Calculated properties

BeSnP2 [I-42d], carriers: electrons / a thermal average over PBEsol's bands (fitted to HSE06's, with spin-orbit coupling) / m*_cond (electrons, HSE06 bands): 0.344 m_0
wurtzite SiC, carriers: both / a thermal average over PBEsol's bands (fitted to HSE06's) / m*_cond (electrons, HSE06 bands): 0.345 m_0
BeP₂ [Pna2₁, No. 33], carriers: electrons / a thermal average over PBEsol's bands (fitted to HSE06's) / m*_cond (electrons, HSE06 bands): 0.446 m_0
c-BP, carriers: both / a thermal average over PBEsol's bands (fitted to HSE06's) / m*_cond (electrons, HSE06 bands): 0.318 m_0
AgI [P6₃mc, No. 186] / a thermal average over PBEsol's bands (fitted to HSE06's, with spin-orbit coupling) / m*_cond (electrons, HSE06 bands): 0.261 m_0
HgBeSe₂ [I4̄2d, No. 122], carriers: electrons / a thermal average over PBEsol's bands (fitted to HSE06's) / m*_cond (electrons, HSE06 bands): 0.170 m_0
InAl3Sb4 [P-43m] / a thermal average over PBEsol's bands (fitted to HSE06's, with spin-orbit coupling) / m*_cond (electrons, HSE06 bands): 0.309 m_0
PrBiO3 [R3c] / a thermal average over PBEsol's bands (fitted to HSE06's) / m*_cond (electrons, HSE06 bands): 1.125 m_0
ZnIn₂SnP₄ [I4̄2m, No. 121] / a thermal average over PBEsol's bands (fitted to HSE06's) / m*_cond (electrons, HSE06 bands): 0.108 m_0